Calculated properties

## CsRbHCl [R3m], +1.6% biaxial strain in the (0001) plane
DFT-LDA results
calculated bandgap energy: 3.14 eV